Calculated properties

formula, symmetry, theory, splitting between the top valence band and the next same-spin band [eV]
monoclinic Tl2TcCl4F2, C2/m, r2SCAN+rVV10, 0.03
SrMn3Br8, R-3m, r2SCAN+U+rVV10, 0.00
trigonal TlAgMnCl6, P312, r2SCAN+U+rVV10, 0.00
cubic RbVF3, Pm-3m, r2SCAN+U, 0.00
monoclinic Ba2Ag(BO3)2, C2/m, DFT (r2SCAN), 0.58
tetragonal calcium ferrite, I4_1/amd, r2SCAN+U, 0.00
Bi2FeGaO6, P1, r2SCAN+U, 0.06
MgV3O8, C2/c, r2SCAN+U, 0.03